Calculated properties

We ran GGA-PBEsol on TaSi5C6 (space group P3m1, trigonal) and found that its electronic DOS in a window of about ±0.4 eV centered on the Fermi energy is 0.216 states/eV per atom.
When the zirconium platinum selenide ZrPt3Se8 (space group P2/m, monoclinic) is calculated with DFT-LDA, the electronic DOS in a window of about ±0.4 eV centered on the Fermi energy is 0.283 states/eV per atom.